Formula & Symmetry & System & Functional & Remark & Result \\
\hline
ordered Mg$_{0.25}$Zn$_{0.75}$Se & P-4m2 & in the CdZn$_{3}$Se$_{4}$ lattice & PBEsol & - & average nearest-neighbor distance 2.478 Å; average Mg-site bond length (4 nearest neighbors) 2.568 Å \\
cadmium hexafluorozirconate & P-31c & -1.5% biaxial strain in (0001), no Poisson relaxation & HSE06 & - & average nearest-neighbor distance 2.041 Å; shortest bond length from Cd to its first coordination sphere 2.240 Å; maximum first-shell Cd–neighbour separation r$_{max}$ 2.240 Å \\
CdHg$_{2}$Zn$_{2}$S$_{5}$ & R3m & in the CdHg$_{2}$Zn$_{2}$Se$_{5}$ lattice & r2SCAN & - & average nearest-neighbor distance 2.531 Å; average S-site bond length (4 nearest neighbors) 2.589 Å \\
platinum monosulfide & P4$_{2}$/m & +2% biaxial strain in (100), no Poisson relaxation & HSE06 & - & average nearest-neighbor distance 2.340 Å; shortest bond length from Pt to its first coordination sphere 2.323 Å; maximum first-shell Pt–neighbour separation r$_{max}$ 2.388 Å \\
Ga$_{4}$Al$_{3}$P$_{3}$Sb$_{4}$ & R3m & +1.6% biaxial strain in (0001), no Poisson relaxation & r2SCAN & - & average nearest-neighbor distance 2.496 Å; shortest bond length from Sb to its first coordination sphere 2.614 Å; maximum first-shell Sb–neighbour separation r$_{max}$ 2.688 Å \\
2H-zinc sulphide & - & +3% biaxial strain in (11-20), no Poisson relaxation & PBEsol & - & average nearest-neighbor distance 2.357 Å; shortest bond length from Zn to its first coordination sphere 2.357 Å; maximum first-shell Zn–neighbour separation r$_{max}$ 2.380 Å \\
InCu5 & P-3m1 & on the lattice of AgCu5 & r2SCAN & - & average nearest-neighbor distance 2.508 Å; average In-site bond length (12 nearest neighbors) 2.723 Å \\
SbAs$_{3}$S$_{4}$Te$_{2}$ & Cm & in the SbGa$_{3}$S$_{4}$Te$_{2}$ lattice & HSE06 & - & average nearest-neighbor distance 2.362 Å; average As-site bond length (4 nearest neighbors) 2.630 Å \\
hexagonal chromium disilicide & - & +1.5% biaxial strain in (0001), no Poisson relaxation & HSE06 & - & average nearest-neighbor distance 2.449 Å; shortest bond length from Cr to its first coordination sphere 2.451 Å; maximum first-shell Cr–neighbour separation r$_{max}$ 2.552 Å \\
Fe$_{2}$Pt$_{3}$Pd$_{7}$ & C2/m & shear strain of +1.8% between the [010] and [100] directions & PBEsol & - & average nearest-neighbor distance 2.677 Å; shortest bond length from Pt to its first coordination sphere 2.653 Å; maximum first-shell Pt–neighbour separation r$_{max}$ 2.777 Å \\
TiPd & P4/nmm & in the TiAu lattice & r2SCAN & - & average nearest-neighbor distance 2.659 Å; average Pd-site bond length (14 nearest neighbors) 2.986 Å \\
Ge3S2Te4 & P3m1 & on the lattice of Hf3S2Te4 & r²SCAN+D3(BJ) & - & average nearest-neighbor distance 2.701 Å; average first-shell bond length around the Ge site 2.689 Å \\
Hf2N2O & C2/m & +2% biaxial strain in the (001) plane, other dimensions held & r2SCAN & - & average nearest-neighbor distance 2.132 Å; shortest bond length from Hf to its first coordination sphere 2.062 Å; maximum first-shell Hf–neighbour separation r$_{max}$ 2.431 Å \\
C15 ZrCr$_{2}$ & Fd-3m & +3% biaxial strain in (111), no Poisson relaxation & r2SCAN & - & average nearest-neighbor distance 2.674 Å; shortest bond length from Zr to its first coordination sphere 2.956 Å; maximum first-shell Zr–neighbour separation r$_{max}$ 3.149 Å \\
Au$_{2}$CdSiSe$_{4}$ & I-42m & in the Ag$_{2}$CdSiSe$_{4}$ lattice & PBEsol & - & average nearest-neighbor distance 2.433 Å; average Au-site bond length (4 nearest neighbors) 2.578 Å \\
Sc3Pb7 & Cmmm & on the lattice of Gd3Pb7 & PBEsol & - & average nearest-neighbor distance 3.222 Å; average Sc-site bond length (12 nearest neighbors) 3.417 Å \\
SrSc$_{2}$S$_{3}$O & Cmc2$_{1}$ & +2.25% biaxial strain in (001), no Poisson relaxation & HSE06 & - & average nearest-neighbor distance 2.400 Å; shortest bond length from Sr to its first coordination sphere 2.868 Å; maximum first-shell Sr–neighbour separation r$_{max}$ 3.415 Å \\
TiVF$_{6}$ & I4/mmm & in the ZrVF$_{6}$ lattice & r2SCAN & - & average nearest-neighbor distance 1.957 Å; average Ti-site bond length (6 nearest neighbors) 1.931 Å \\
cinnabar cadmium telluride & P3$_{1}$21 & shear strain of +3.6% between the [11-20] and [0001] directions & PBEsol & - & average nearest-neighbor distance 2.814 Å; shortest bond length from Cd to its first coordination sphere 2.811 Å; maximum first-shell Cd–neighbour separation r$_{max}$ 2.846 Å \\
Bi$_{4}$Se$_{3}$ & R-3m & in the Sb$_{4}$Se$_{3}$ lattice & r²SCAN+D3(BJ) & - & average nearest-neighbor distance 2.898 Å; average first-shell bond length around the Bi site 2.943 Å \\
Ti$_{2}$IrPtNi$_{2}$Ga$_{2}$ & P-4m2 & in the Ti$_{2}$IrPtNi$_{2}$Al$_{2}$ lattice & r2SCAN & - & average nearest-neighbor distance 2.604 Å; average Ga-site bond length (8 nearest neighbors) 2.611 Å \\
YFe2Ge2 & I4/mmm & on the lattice of YPt2Ge2 & r2SCAN & - & average nearest-neighbor distance 2.640 Å; average Fe-site bond length (4 nearest neighbors) 2.480 Å \\
HfCr$_{3}$C$_{2}$N$_{2}$ & R-3m & - & PBEsol & not the ground state & average nearest-neighbor distance 2.060 Å; cell parameter a 3.010 Å \\
Sc$_{6}$ZnSe$_{2}$ & P-62m & in the Sc$_{6}$ZnTe$_{2}$ lattice & r2SCAN & - & average nearest-neighbor distance 2.900 Å; average Se-site bond length (9 nearest neighbors) 3.017 Å \\